Calculations on Cm2Cl3 (C2/m) with r2SCAN+rVV10 yield a calculated band gap with spin-orbit coupling of 0.80 eV.
Calculations on Mg₁₄VZn (Amm2) with r2SCAN meta-GGA yield a mean Bader basin volume (Mg) of 14.2 Å³, a mean Bader basin volume (V) of 54.0 Å³ and a mean Bader basin volume (Zn) of 37.2 Å³.
Calculations on NaLiReBr6 (P-31c) with r2SCAN+rVV10 yield a volume of 27.0 Å³ per atom.
With r2SCAN+U, we obtain for Fe₄O₅F₃ (Pc) a largest spin moment within a sphere of 3.92 μB and a best other order less best altermagnet of -8.6 meV per magnetic atom.
With r2SCAN+rVV10, we obtain for In₂ZrBr₂Cl₄ (C2/m) a field gradient Vzz (In) of 1.33 ×10²¹ V/m², a field gradient's asymmetry (In) of 0.63, a quadrupole coupling size (In) of 24.8 MHz, a highest NQR line (In) of 4.00 MHz, a field gradient Vzz (Zr) of 4.38 ×10²¹ V/m² and a field gradient's asymmetry (Zr) of 0.24.
Calculations on Ta₂V₃Fe (R-3m) with r2SCAN meta-GGA yield an elastic constant (C11) of 328 GPa, an elastic constant (C12) of 141 GPa, an elastic constant (C13) of 153 GPa, an elastic constant (C33) of 321 GPa, an elastic constant (C44) of 98.8 GPa and an elastic constant (C14) of 8.1 GPa.
With r2SCAN+rVV10, we obtain for RaPb₄S₅ (Immm) a formation energy of -0.97 eV per atom.
With r2SCAN meta-GGA, we obtain for BiSc2TeO8 (Cmmm) a bulk modulus of 172 GPa.
With r2SCAN+rVV10 shifted to the HSE06 gap, we obtain for C₁₂H₆O₄·2H₂O (P-1) a calculated onset above band gap of 0.20 eV, an onset of direct absorption at 10 per μm of 3.66 eV, a direct absorption at 589 nm of 0.00 per μm and an efficiency of an ideal solar cell 0.5 μm thick by direct absorption of 0.6 %.
With GW (G0W0@r2SCAN), we obtain for monoclinic Dy2O3 (C2/m) (remark: 4f levels left out) a calculated least direct gap of 6.44 eV, a quasiparticle weight at valence top of 0.78 and a quasiparticle weight at conduction bottom of 0.84. Experiment gives Dy2O3 (Ia-3) a band gap of 4.8 eV.
With r2SCAN meta-GGA, we obtain for Sr₃GaGe₃ (C2/m) a field gradient Vzz (Ga) of 1.51 ×10²¹ V/m², a field gradient's asymmetry (Ga) of 0.99, a quadrupole coupling size (Ga) of 6.24 MHz and a highest NQR line (Ga) of 3.59 MHz.
Calculations on ZrGa2Al3 (C2/c) with r2SCAN meta-GGA (remark: elastically unstable) yield an elastic constant (C11) of 220 GPa, an elastic constant (C12) of 52.4 GPa, an elastic constant (C13) of 57.4 GPa, an elastic constant (C22) of 171 GPa, an elastic constant (C23) of 51.2 GPa and an elastic constant (C33) of 185 GPa.
Calculations on Sn₃AsSe₂ (C2/c) with r2SCAN+rVV10 yield a resistivity times mean free path along worst axis of 20.8 ×10⁻¹⁶ Ω m².
Calculations on CaZn₂TeO₆ (R3) with r2SCAN shifted to the HSE06 gap yield an onset of direct absorption at 1 per μm of 4.61 eV, a calculated onset above band gap of 0.67 eV, an onset of direct absorption at 10 per μm of 5.11 eV, a direct absorption at 589 nm of 0.00 per μm and an efficiency of an ideal solar cell 0.5 μm thick by direct absorption of 0.0 %.
Calculations on the 193Ir Mössbauer effect in IrZn₂Al (I4/mmm) with r2SCAN meta-GGA yield an isomer shift against Ir metal (Ir) of -0.38 mm/s.
Calculations on Sr₃Ag₄Ge₄ (Immm) with r2SCAN meta-GGA yield an elastic constant (C11) of 80.1 GPa, an elastic constant (C12) of 26.5 GPa, an elastic constant (C13) of 41.5 GPa, an elastic constant (C22) of 113 GPa, an elastic constant (C23) of 50.6 GPa and an elastic constant (C33) of 101 GPa.
With r2SCAN meta-GGA, we obtain for LuAgSe₂ (P2₁2₁2₁) a mean Bader basin volume (Ag) of 21.3 Å³, a mean Bader basin volume (Lu) of 14.5 Å³ and a mean Bader basin volume (Se) of 30.0 Å³.
With r2SCAN+rVV10, we obtain for PbEr₂Se₄ (Pnma) (remark: 4f levels left out) a calculated band gap of 2.22 eV.
Calculations on Sr5La6Ta4O24 (C2/c) with r2SCAN meta-GGA yield an electrons per atom (filled shells, O 2p) of 4.9 and a band centre from the valence band top (filled shells, O 2p) of -1.73 eV.
With r2SCAN meta-GGA, we obtain for ZnPdF₄ (C2/c) an electrons per atom (filled shells, Zn 3d) of 10, a band centre from the valence band top (filled shells, Zn 3d) of -3.87 eV, an electrons per atom (filled shells, Pd 4d) of 8.3, a band centre from the valence band top (filled shells, Pd 4d) of -1.40 eV, an electrons per atom (filled shells, F 2p) of 5.7 and a band centre from the valence band top (filled shells, F 2p) of -3.64 eV.
With r2SCAN+rVV10, we obtain for Pd(AsF6)2 (P-1) an elastic constant (C11) of 67.4 GPa, an elastic constant (C12) of 10.7 GPa, an elastic constant (C13) of 12.6 GPa, an elastic constant (C22) of 22.7 GPa, an elastic constant (C23) of 17.7 GPa and an elastic constant (C33) of 38.4 GPa.
Calculations on MoSCl (F-43m) with r2SCAN meta-GGA yield a distance to the next valence band of 0.00 eV.
With r2SCAN shifted to the HSE06 gap, we obtain for LiSr2(CN2)Br3 (Fd-3m) a refractive index at long wavelengths of 1.85, an electronic permittivity of 3.42, a refractive index at 589 nm of 1.88, a Abbe number of 34, an onset of direct absorption at 1 per μm of 5.62 eV and a calculated onset above band gap of 0.39 eV.
With r2SCAN meta-GGA, we obtain for TaRhGe (Pnma) a mean Bader basin volume (Ta) of 14.4 Å³, a mean Bader basin volume (Rh) of 16.6 Å³ and a mean Bader basin volume (Ge) of 14.6 Å³.